Computed values

Compound & Symmetry & System & Theory & Remark & Result \\
\hline
an isolated pair of neutral Ar and Zr atoms & - & lowest electronic state found, spin-unrestricted & scalar-relativistic LDA & unlike r2SCAN's & net number of unpaired spins (2.4 Å apart) 2 \\
amorphous In-Ga oxide (In:Ga = 1:2) & - & hydroxyl's O at interstitial H (charge +1) & LAK on r2SCAN geometries & such values missed their lab check; a learned potential made the glass; some sites include a lasting rearrangement of the glass & size of the quadrupole coupling C_Q of ¹⁷O (mean over 8 sites) 5.56 MHz; size of the quadrupole coupling C_Q of ¹⁷O (lowest of 8 sites) 4.17 MHz; size of the quadrupole coupling C_Q of ¹⁷O (highest of 8 sites) 6.47 MHz; scatter (1σ) of the size of the quadrupole coupling C_Q of ¹⁷O (over 8 sites) 0.89 MHz \\
clean NiAl(110) slab & - & W atom (bonded to 5 Cl, and to Ni of the surface) of intact adsorbed WCl5, surface concentration Γ = 1.08 nm⁻² & r2SCAN on r2SCAN+rVV10 geometries & may include a change of magnetic state & Bader charge of W (with the core hole, counting its charge) 1.31 e; local spin moment of W (with the core hole) -1.88 μB; adsorbate's gain of Bader electrons with the core hole (which overstates the charge transfer) 1.10 \\
silver film strained to the in-plane lattice constant of monolayer MoS2 & - & 3 atomic layers thick & r2SCAN+rVV10 & - & work function 3.89 eV; shortest distance from the first layer to substrate S 2.53 Å; Bader charge per atom of the first layer 0.07 e; magnitude of the top layer's Hirshfeld spin moment per atom 0.00 μB; top layer's d-band centre relative to the Fermi level -4.30 eV \\
Si(111), with one H on each top Si atom & - & etch step (*Si)3Si(OH) + H2O(g) + H2O(g) → (*Si)2Si(OH)2 + *SiH + H2O(g) (H2O breaking the Si-Si back bond, with a second H2O as the proton's relay), 1.15 nm² cell & r2SCAN+rVV10 & - & Si-O distance at the transition state (a bond that the reaction forms) 1.75 Å; O-H distance at the transition state (a bond that the reaction forms) 1.01 Å; Si-H distance at the transition state (a bond that the reaction forms) 1.88 Å; O-H distance at the transition state (a bond that the reaction breaks, shorter of two) 1.28 Å; O-H distance at the transition state (a bond that the reaction breaks, longer of two) 1.61 Å; Si-Si distance at the transition state (a bond that the reaction breaks) 2.83 Å \\
AlH(CH3)2* → Al(CH3)2* + H* on the Al-terminated RuAl(100) surface & - & - & rev-vdW-DF2 & - & Al-H distance in the transition state (breaking bond) 3.69 Å; magnitude of the transition state's imaginary frequency (rigid slab) 271 cm-1; net Bader charge on the adsorbate in the transition state -0.41 e; zero-point correction to the forward barrier -0.09 eV \\
beta-silicon nitride & - & Ir_i, overall spin moment 1 μB when the defect charge is -2, 0 μB when it is -3, metastable arrangement when it is -3 & HISS & one charge is never the lowest (negative U) & mass-weighted displacement ΔQ between the charge states (-2/-3) 1.06 amu^½ Å; largest displacement of an atom between the charge states (-2/-3) 0.08 Å \\
CH3N* dissociation to CH3* + N* on Si-terminated IrSi(011) (cell axes ordered b < a < c) & - & - & rev-vdW-DF2 & - & C-N distance in the transition state (breaking bond) 2.04 Å; magnitude of the transition state's imaginary frequency (rigid slab) 458 cm-1; net Bader charge on the adsorbate in the transition state -1.11 e; zero-point correction to the forward barrier -0.10 eV \\
otherwise H-saturated 4H-SiC(11-20) surface & - & band of the Si-H stretch of SiH bonded to three C (the higher in wavenumber of 2 such; 2 modes per cell) at the reacting site before the step SiH4(g) → SiH3* + H* (at two bonded surface atoms (bare Si and bare C)), lateral cell size 1.1 nm² & DFT (PBEsol) & - & harmonic wavenumber (intensity-weighted mean) 2127 cm-1 \\
amorphous indium gallium zinc oxide with an atomic ratio of In:Ga:Zn = 5:1:3 & - & O atom (bonded to 4 In at 2.15 to 2.22 Å) (the 2nd highest in coupling of 3 such), quenched structure 1, no defects & LAK on r2SCAN geometries & such values missed their lab check; a learned potential made the glass & quadrupole coupling C_Q of ¹⁷O -2.04 MHz \\
AlSb & F-43m & interstitial Ru & DD-RSH-CAM & a lower state may be missing; spin-orbit coupling matters here, and is left out; less sure for a partly filled d or f shell; a charge may not be stable; this method missed its lab check & transition level above valence band (0/-2) 1.75 eV; transition level below conduction band (0/-2) 0.04 eV \\
a 3-layer stack of InSe in AbbA BccB AbbA stacking & - & sites lettered from the bottom, anions in capitals, doped by two symmetric gates, carriers at 300 K, atoms held fixed & DFT-LDA & not checked against measurements & share of the carriers on layer 1 from the bottom with 3×10¹³ holes per cm² 0.28; share of the carriers on layer 2 from the bottom with 3×10¹³ holes per cm² 0.44; share of the carriers on layer 3 from the bottom with 3×10¹³ holes per cm² 0.28; share of the carriers on layer 1 from the bottom with 1×10¹³ holes per cm² 0.27; share of the carriers on layer 2 from the bottom with 1×10¹³ holes per cm² 0.47; share of the carriers on layer 3 from the bottom with 1×10¹³ holes per cm² 0.27 \\